## VNi (I41/amd)
MS-B86bl results
net magnetization: 0.74 μB/atom

## TaMoIr₂Co₄ (Cmmm), -1.5% axial strain in the [001] direction
DFT (PBEsol) results
net magnetization: 0.04 μB/atom